formula & symmetry & case & functional & remark & result \\
\hline
amorphous InGaZnO$_{4}$ generated with a cooling rate of 270 K/ps & - & Ga atom (bonded to 5 O; 3.56 Å from the defect) at an O vacancy holding one H (charge +1; as H on metal; the missing O was bonded to 2 In and 2 Zn; nearest metals Zn at 1.7 Å, Zn at 2.0 Å, In at 2.1 Å, In at 3.0 Å and In at 3.5 Å) & DFT (r2SCAN) & not checked against measurements; a learned potential made the glass; without the cell's charged background, about 0.2 eV higher per unit of positive charge; with the core hole its sign may differ & Ga 1s BE shift (initial state only) vs. mean Ga BE of the defect-free film -0.03 eV; initial-state Ga 1s core-level binding energy shift relative to the same atom in the defect-free structure 0.24 eV \\
scandium trialuminide & Pm$\bar{3}$m & Mo diffusing by the vacancy mechanism, on the Al sublattice, in a pair with one Al vacancy & optB86b-vdW on r2SCAN geometries & the same calculation in r2SCAN missed its lab check & extrinsic diffusion activation energy (fixed vacancy concentration) 1.79 eV \\